Calculated properties

CsRbAuTl2In4 (#129)
functional: r2SCAN+rVV10
crystallographic density Dx: 7.45 g/cm3
energy relative to competing phases: 25 meV/atom
cohesive energy Ec: 2.53 eV/atom
DOS(EF): 0.38 per eV per atom

Ba2CuWO6 (#139)
functional: r2SCAN+U
crystallographic density Dx: 7.61 g/cm3
energy relative to competing phases: 4 meV/atom

WTeSe (#159)
functional: rev-vdW-DF2
crystallographic density Dx: 9.02 g/cm3

BiCdSbO6 (#102)
functional: r2SCAN+rVV10
crystallographic density Dx: 7.68 g/cm3
cohesive energy Ec: 3.94 eV/atom
DOS(EF): 0.025 per eV per atom

BiAlS3 (#11)
functional: r2SCAN+rVV10
crystallographic density Dx: 4.34 g/cm3
energy relative to competing phases: 62 meV/atom
cohesive energy Ec: 3.90 eV/atom

BaB8C2N6 (#58)
functional: r2SCAN
crystallographic density Dx: 2.35 g/cm3
energy relative to competing phases: 43 meV/atom
cohesive energy Ec: 6.64 eV/atom

alpha-Na2Si2O5
functional: r2SCAN
crystallographic density Dx: 2.51 g/cm3
energy relative to competing phases: -7 meV/atom
cohesive energy Ec: 5.58 eV/atom
lab value: density 2.48 g/cm³ (α, high-temperature orthorhombic)

Mg11BeSnSi11As24 (#1)
functional: r2SCANh
crystallographic density Dx: 3.73 g/cm3
energy relative to competing phases: 14 meV/atom